Calculated properties

r²SCAN run on monoclinic hafnium(IV) oxide (P2₁/c, no. 14), nitrogen–lithium complex (N_{O}–Liᵢ) finished: transition level ε(3+/2+) measured from the VBM = 0.75 eV, transition level ε(2+/0) measured from the VBM = 0.62 eV